When HfTi2NiIr2Al3 in Amm2 is calculated with DFT (r2SCAN), the DOS(EF) is 0.16 per eV per atom.